compound; system; functional; remark; ²⁹Si A-tensor principal component of least magnitude [MHz]; intermediate-magnitude principal value of the ²⁹Si hyperfine tensor [MHz]; ²⁹Si HF tensor principal value Aii (largest in magnitude) [MHz]
zinc-blende Si0.5Ge0.5; F_i, an ordered alloy, charge 0, spin 1/2, about Cs symmetry, nucleus: Si with 4 Ge at 2.38 to 2.40 Å, 5.51 Å from the atom with the most spin; HSE06; "this charge is never the stable one; the isotropic part lacks core polarization"; -32.1; -32.3; -39.9
alpha-quartz silicon dioxide; N_i, charge -2, spin 1/2, about C1 symmetry, nucleus: Si with 4 O at 1.58 to 1.63 Å, 4.13 Å from the atom with the most spin; HSE06; "this charge is never the stable one; the isotropic part lacks core polarization"; 0.92; 1.32; 1.38
Si (silicon); C_Si–Co_i complex, charge 0, spin 1/2, about C2v symmetry, nucleus: Si with 4 Si at 2.35 to 2.46 Å and 1 Co at 2.66 Å, 2.66 Å from the atom with the most spin, mean of 4 alike; HSE06; "rough, as it's sensitive to the k-mesh; the isotropic part lacks core polarization"; -3.26; -8.29; -9.68
4H-silicon carbide; N_C–N_i complex, 4H polytype, charge +1, spin 1/2, on the quasi-cubic site of C, about Cs symmetry, nucleus: Si with 2 N at 1.67 to 1.85 Å and 2 C at 1.86 Å, 2.45 Å from the atom with the most spin; HSE06; the isotropic part lacks core polarization; -97.3; -98.5; -109
beta-silicon nitride; C_Si, charge -3, spin 1/2, about C1 symmetry, nucleus: Si with 4 N at 1.72 to 1.74 Å, 2.51 Å from the atom with the most spin; HSE06; "this charge is never the stable one; the isotropic part lacks core polarization"; -8.90; -10.2; -12.5
sinoite (disilicon dinitride oxide); Ti_Si, charge -2, spin 1, about C1 symmetry, nucleus: Si with 3 N at 1.64 to 1.75 Å and 1 O at 1.65 Å, 3.13 Å from the atom with the most spin; HSE06; "this charge is never the stable one; the ground state is unsure; the isotropic part lacks core polarization"; -15.1; -16.2; -17.2